Calculated properties

Within WC, BeO (F-43m) (remark: doubtful: it includes the strain energy of another functional's geometry) is found to have an E − E(P42/mnm) of -12.22 meV per atom.